DFT results

Formula & System & Method & d$_{min}$(N_ads-Ag_surf) [Å] & Maximum adsorption-induced N–H bond length change [Å] \\
\hline
NH2 adsorbed on bare Ag(111) & coverage 0.87 per nm², intact & r2SCAN+rVV10 & 2.21 & -0.011 \\